{"compound": "cubic SrS(100) deposited on cubic BaZrO3(100), lattice match 2", "method": "r2SCAN+rVV10 with HSE06 band edges", "barrier height for holes going from SrS to BaZrO3 [eV]": 1.33, "barrier height for electrons going from BaZrO3 to SrS [eV]": 0.0682}
{"compound": "trigonal MgCl2(0001) deposited on c-BN(110)", "method": "r2SCAN+rVV10 with HSE06 band edges", "barrier height for holes going from MgCl2 to BN [eV]": -1.01, "barrier height for electrons going from BN to MgCl2 [eV]": 0.204}